First-principles data

1. MgZr2ScRu2 (No. 107): TPSS (remark: doubtful: it includes the strain energy of another functional's geometry) formation energy -0.40 eV per atom
2. C4H9Cl2F3O3PTeSb (P21/c): HSE06+D3(BJ) formation energy -0.67 eV per atom